the gas-phase dissociative electron attachment e⁻ + SeS2 → SeS⁻ + S by ωB97M-V//ωB97X-D3(BJ) (remark: not checked against measurements; spin-contaminated) => thermochemical threshold energy at 0 K 0.44 eV
gas-phase ion-pair formation e⁻ + PCl2(OSiMe3) → PCl2⁻ + OSiMe3⁺ (rearranged) + e⁻ by ωB97M-V//ωB97X-D3(BJ) (remark: not checked against measurements) => thermochemical threshold energy at 0 K 8.79 eV
reaction SeHF(g) + e⁻ → SeF(g) + H⁻(g) by B2GP-PLYP-D3(BJ)//ωB97X-D3(BJ) (remark: not checked against measurements) => thermochemical threshold energy at 0 K 2.45 eV
the gas-phase dissociative electron attachment e⁻ + NiCl2(thf) → NiCl(thf) + Cl⁻, thf: tetrahydrofuran by ωB97M-V//ωB97X-D3(BJ) (remark: not checked against measurements) => thermochemical threshold energy at 0 K -0.21 eV
the gas-phase ion-pair formation e⁻ + Hf(NMe2)2(OiPr) → Hf(NMe2)2⁺ + OiPr⁻ + e⁻ by ωB97M-V//ωB97X-D3(BJ) (remark: not checked against measurements) => thermochemical threshold energy at 0 K 9.09 eV
gas-phase ion-pair formation e⁻ + Ru(MeCp)(dmpd) → Ru(dmpd)⁺ + MeCp⁻ + e⁻, dmpd: 2,4-dimethylpentadienyl by PBE0-D3(BJ)//ωB97X-D3(BJ) (remark: not checked against measurements) => thermochemical threshold energy at 0 K 9.22 eV
Cl⁻ formation from gaseous Al(GeH₃)Cl₂ by electron-induced ion-pair dissociation, leaving Al(GeH₃)Cl⁺ by CCSD(T)//ωB97X-D3(BJ) (remark: not checked against measurements) => thermochemical threshold energy at 0 K 8.28 eV
the gas-phase dissociative ionization e⁻ + HfCl(NH2)3 → HfCl(NH2)2⁺ + NH2 + 2 e⁻ by B2GP-PLYP-D3(BJ)//ωB97X-D3(BJ) (remark: not checked against measurements) => thermochemical threshold energy at 0 K 11.06 eV
the gas-phase dissociative ionization e⁻ + CuCl(CNMe) → CuCl + CNMe⁺ + 2 e⁻, CNMe: methyl isocyanide by B2GP-PLYP-D3(BJ)//ωB97X-D3(BJ) (remark: not checked against measurements) => thermochemical threshold energy at 0 K 13.69 eV
the gas-phase dissociative ionization e⁻ + BCl2(OPh) → BCl(OPh) + Cl⁺ + 2 e⁻ by r2SCAN-D4//ωB97X-D3(BJ) (remark: not checked against measurements) => thermochemical threshold energy at 0 K 18.03 eV
the gas-phase dissociative electron attachment e⁻ + MnOF2 → MnOF⁻ + F by ωB97M-V//ωB97X-D3(BJ) (remark: not checked against measurements; the double hybrid and the other functionals disagree) => thermochemical threshold energy at 0 K 1.73 eV
Br⁻ formation from gaseous ZrClBr₃ by electron-induced ion-pair dissociation, leaving ZrClBr₂⁺ by ωB97M-V//ωB97X-D3(BJ) (remark: not checked against measurements) => thermochemical threshold energy at 0 K 8.63 eV
the gas-phase dissociative ionization e⁻ + BMe2(NEtMe) → BMe2⁺ + NEtMe + 2 e⁻ by PBE0-D3(BJ)//ωB97X-D3(BJ) (remark: not checked against measurements) => thermochemical threshold energy at 0 K 11.13 eV
Cl⁻ formation from gaseous SiCl₂I by electron-induced ion-pair dissociation, leaving SiClI⁺ by PBE0-D3(BJ)//ωB97X-D3(BJ) (remark: not checked against measurements) => thermochemical threshold energy at 0 K 8.49 eV
gas-phase dissociative ionization e⁻ + GeCl3(NEt2) → GeCl3 + NEt2⁺ (rearranged) + 2 e⁻ by B2GP-PLYP-D3(BJ)//ωB97X-D3(BJ) (remark: not checked against measurements) => thermochemical threshold energy at 0 K 8.21 eV
gas-phase electron–AlCl(OH₂) collision process yielding the Al(OH₂)⁺ fragment ion, a neutral Cl atom and 2 free electrons by ωB97M-V//ωB97X-D3(BJ) (remark: not checked against measurements) => thermochemical threshold energy at 0 K 10.12 eV
gas-phase dissociative electron attachment e⁻ + Mo(CO)3(PMe3) → Mo(CO)2(PMe3)⁻ + CO by r2SCAN-D4//ωB97X-D3(BJ) (remark: not checked against measurements) => thermochemical threshold energy at 0 K 1.19 eV
gas-phase dissociative ionization e⁻ + TiCp2Me → TiCpMe⁺ + Cp + 2 e⁻ by PBE0-D3(BJ)//ωB97X-D3(BJ) (remark: not checked against measurements) => thermochemical threshold energy at 0 K 10.03 eV
reaction WO₂(NH₂)₂(g) + e⁻ → WO(NH₂)₂(g) + O⁻(g) by PBE0-D3(BJ)//ωB97X-D3(BJ) (remark: not checked against measurements) => thermochemical threshold energy at 0 K 5.80 eV
gas-phase electron–AlFI₂ collision process yielding the AlFI⁺ fragment ion, a neutral I atom and 2 free electrons by B2GP-PLYP-D3(BJ)//ωB97X-D3(BJ) (remark: not checked against measurements) => thermochemical threshold energy at 0 K 11.10 eV
the gas-phase dissociative electron attachment e⁻ + B(tBu)Cl2 → BCl2⁻ + tBu by CCSD(T)//ωB97X-D3(BJ) (remark: not checked against measurements) => thermochemical threshold energy at 0 K 2.75 eV
the gas-phase ion-pair formation e⁻ + nPrCOOH → CH3CH2CH2CO2⁺ (as loosely held pieces) + H⁻ + e⁻, parent molecule: butyric acid by PBE0-D3(BJ)//ωB97X-D3(BJ) (remark: not checked against measurements) => thermochemical threshold energy at 0 K 10.29 eV
gas-phase dissociative electron attachment e⁻ + AlCl2(OEt) → AlCl2 + OEt⁻ by r2SCAN-D4//ωB97X-D3(BJ) (remark: not checked against measurements) => thermochemical threshold energy at 0 K 3.03 eV
the gas-phase dissociative ionization e⁻ + MoFCl4 → MoCl4 + F⁺ + 2 e⁻ by ωB97M-V//ωB97X-D3(BJ) (remark: not checked against measurements) => thermochemical threshold energy at 0 K 20.63 eV
gas-phase dissociative ionization e⁻ + GeHMeCl → GeHMe⁺ + Cl + 2 e⁻ by B2GP-PLYP-D3(BJ)//ωB97X-D3(BJ) (remark: not checked against measurements) => thermochemical threshold energy at 0 K 11.42 eV
gas-phase dissociative electron attachment e⁻ + Si(NMe2)4 → Si(NMe2)3⁻ + NMe2 by r2SCAN-D4//ωB97X-D3(BJ) (remark: not checked against measurements) => thermochemical threshold energy at 0 K 2.94 eV
electron-induced ion-pair dissociation of gaseous B₂Cl₄ into BCl₂⁺ and BCl₂⁻, parent molecule: diboron tetrachloride by PBE0-D3(BJ)//ωB97X-D3(BJ) (remark: not checked against measurements) => thermochemical threshold energy at 0 K 10.45 eV
the gas-phase dissociative electron attachment e⁻ + FeMe2 → FeMe + CH3⁻ by ωB97M-V//ωB97X-D3(BJ) (remark: not checked against measurements) => thermochemical threshold energy at 0 K 2.45 eV
dipolar dissociation (DD) channel e⁻ + C₆F₁₂O → [C₂F₅]⁻ + [(CF₃)₂CFCO]⁺ + e⁻ (gas phase), parent molecule: perfluoro(2-methyl-3-pentanone) by PBE0-D3(BJ)//ωB97X-D3(BJ) (remark: not checked against measurements) => thermochemical threshold energy at 0 K 10.00 eV
the gas-phase dissociative ionization e⁻ + InMe2(tBu) → InMe2 + tBu⁺ + 2 e⁻ by ωB97M-V//ωB97X-D3(BJ) (remark: not checked against measurements) => thermochemical threshold energy at 0 K 8.82 eV
gas-phase DEA channel RuF(CO) + e⁻ → RuF⁻ + CO by B2GP-PLYP-D3(BJ)//ωB97X-D3(BJ) (remark: not checked against measurements) => thermochemical threshold energy at 0 K 0.79 eV
V⁺ + F⁻ ion-pair channel in gas-phase electron–VF collisions by B2GP-PLYP-D3(BJ)//ωB97X-D3(BJ) (remark: not checked against measurements) => thermochemical threshold energy at 0 K 8.80 eV